Computed values

HSE06 run on K6O2Se (space group P-31m) finished: calculated smallest valence-to-conduction band gap at the same k-point = 1.935 eV
GGA-PBEsol run on In2S3 (space group R-3c), +1% biaxial strain in the (10-10) plane finished: energy relative to the unstrained structure = 1.492 meV/atom, average in-plane stress (tensile positive) = 1.088 GPa
PET-OMat-S (machine-learned potential) run on MgHfZn6 (space group No. 123) finished: bulk modulus B0 = 75 GPa
HSE06 run on KSnH (space group No. 11) finished: heat of formation = -0.21 eV per atom